Computed values

## decomposition of adsorbed Rh(CH2CHCH2)3 to adsorbed Rh(CH2CHCH2)2 and adsorbed CH2CHCH2 on Rh(111) with 3.8 preadsorbed I atoms per nm², A = 1.57 nm²
optB88-vdW//rev-vdW-DF2 results
remark: the same calculation in rev-vdW-DF2 missed its lab check on clean surfaces' barriers; any barrier to entering the layer is left out; only an estimate, as no saddle converged
transition-state level on the energy profile, with the gas-phase reactant as zero: -1.06 eV

## the reaction AlCl3* → AlCl2* + Cl* on Al-terminated θ-CuAl2(001) precovered with 3.8 (Cp) per nm², 1.83 nm² cell
optB88-vdW//rev-vdW-DF2 results
remark: the same calculation in rev-vdW-DF2 missed its lab check on clean surfaces' barriers; the surface itself rearranges; the layer rearranges into a higher form than its reference, and a lower one may exist; the search may have missed a lower arrangement of the layer; any barrier to entering the layer is left out; only an estimate, as no saddle converged
transition-state level on the energy profile, with the gas-phase reactant as zero: 0.08 eV

## the reaction SiH3N(CH3)2* → SiH2N(CH3)2* + H* on Ni/Si-terminated NiSi(111) precovered with 8.6 CO per nm², 1.16 nm² cell
rev-vdW-DF2 results
remark: this method missed its lab check on clean surfaces' barriers; the barrier may be too high, as the path starts above the reactants' lowest state; the surface itself rearranges; the layer rearranges into a higher form than its reference, and a lower one may exist
transition-state level on the energy profile, with the gas-phase reactant as zero: 0.43 eV

## Zn(C2H5)2* → Zn(C2H5)* + C2H5* over Mo(110) precovered with acetylacetonate at 2.3 nm⁻², 1.75 nm² cell, acac: acetylacetonate
optB88-vdW//rev-vdW-DF2 results
remark: the same calculation in rev-vdW-DF2 missed its lab check on clean surfaces' barriers; the layer has a lower arrangement that the search missed
transition-state level on the energy profile, with the gas-phase reactant as zero: -1.09 eV

## reaction Co(tmeda)Cl2* → Co(CH3N(CH2)CH2CH2N(CH3)CH3)Cl2* + H* on Si-terminated CoSi2(111) precovered with 8.1 H per nm², 1.49 nm² cell, tmeda: tetramethylethylenediamine
r²SCAN+rVV10//rev-vdW-DF2 results
remark: the same calculation in rev-vdW-DF2 missed its lab check on clean surfaces' barriers; the layer has a lower arrangement that the search missed; the barrier may be far too high, as the path may not begin at the reactant's lowest pose
transition-state level on the energy profile, with the gas-phase reactant as zero: 0.90 eV

## the reaction HCHO* → HCO* + H* on Ru(0001) precovered with 2.0 CH2CHCHCH2 per nm², 1.02 nm² cell
r²SCAN+rVV10//rev-vdW-DF2 results
remark: the same calculation in rev-vdW-DF2 missed its lab check on clean surfaces' barriers; any barrier to entering the layer is left out
transition-state level on the energy profile, with the gas-phase reactant as zero: -1.56 eV

## the reaction Zn(C2H5)2* → Zn(C2H5)* + C2H5* on Ir(111) precovered with 6.8 Cl per nm², 1.03 nm² cell
RPBE//rev-vdW-DF2 results
remark: the saddle is mainly another motion than the bond's breaking
transition-state level on the energy profile, with the gas-phase reactant as zero: 0.53 eV
difference in gas-referenced transition-state energy between the covered and clean surfaces (covered − clean): 0.54 eV

## the reaction Al(N(CH3)2)3* → Al(N(CH3)2)2* + N(CH3)2* on Al/Ni-terminated NiAl(110) precovered with 3.0 (EtCp) per nm², 1.64 nm² cell
optB88-vdW//rev-vdW-DF2 results
remark: the same calculation in rev-vdW-DF2 missed its lab check on clean surfaces' barriers; the layer rearranges into a higher form than its reference, and a lower one may exist
transition-state level on the energy profile, with the gas-phase reactant as zero: 1.03 eV

## MoO2Cl2* scission to MoO2Cl* + Cl* on Si-terminated Mo3Si (110) precovered by 7.4 Cl nm⁻², A = 1.35 nm²
rev-vdW-DF2 results
remark: this method missed its lab check on clean surfaces' barriers; the barrier may be too high, as the path starts above the reactants' lowest state; the layer rearranges into a higher form than its reference, and a lower one may exist; the saddle is mainly another motion than the bond's breaking
transition-state level on the energy profile, with the gas-phase reactant as zero: 0.55 eV
difference in gas-referenced transition-state energy between the covered and clean surfaces (covered − clean): 3.22 eV

## reaction Mo(N(CH3)2)4* → Mo(CH3NCH2)(N(CH3)2)3* + H* on Si-terminated tetragonal MoSi2(112) precovered with 4.8 H per nm², A = 1.65 nm²
optB88-vdW//rev-vdW-DF2 results
remark: the same calculation in rev-vdW-DF2 missed its lab check on clean surfaces' barriers; the surface itself rearranges; any barrier to entering the layer is left out
transition-state level on the energy profile, with the gas-phase reactant as zero: -2.18 eV

## RuCl2(CO)3* → RuCl2(CO)2* + CO* on Al/RuAl(100) (Al-terminated substrate, 14.9 added Al/nm²), A = 1.07 nm²
rev-vdW-DF2 results
remark: this method missed its lab check on clean surfaces' barriers; the layer is metastable; only an estimate, as no saddle converged; further bonds break past the saddle
transition-state level on the energy profile, with the gas-phase reactant as zero: -3.55 eV
difference in gas-referenced transition-state energy between the covered and clean surfaces (covered − clean): 0.18 eV

## the reaction Si3H8* → SiH3SiHSiH3* + H* on Si-terminated tetragonal WSi2(112) precovered with 9.6 Si per nm², 1.24 nm² cell
RPBE//rev-vdW-DF2 results
transition-state level on the energy profile, with the gas-phase reactant as zero: 0.94 eV